A Mo atom (bonded to 6 C, and to Si of the surface) of intact adsorbed Mo(CO)6 on (111)-oriented CoSi₂ with a bare surface ending in the atomic planes Si, Co, Si (coverage = 0.91/nm2) was studied in r2SCAN+rVV10 (remark: at best metastable, as a reacted form is lower), where its shortest Mo–C bond length equals 2.00 angstrom, its longest Mo–C bond length equals 2.22 angstrom, its r(Mo_ads–Si_surf) equals 2.96 angstrom and its vertical distance above the highest heavy atom of the adsorbate-free surface equals 2.8 angstrom.